Simulation summary

F-doped α-Ga₂O₃ (R-3c) with 4.17% of the O sites substituted (2.6×10²¹ cm⁻³), periodic neutral impurities, r2SCAN lattice of the undoped host, spin-orbit coupling neglected
functional: TASK on r²SCAN geometries
remark: not checked against measurements
Fermi level relative to the conduction band minimum of the undoped host at the same electron concentration with a jellium background: 1.740 eV